The complex formed by substitutional nitrogen and substitutional aluminum in silicon-I was studied in hybrid DFT (HSE06), where its charge-state transition level (-/0) referenced to the VBM equals 1.07 eV and its charge-state transition level (-/0) under the CBM equals 0.07 eV.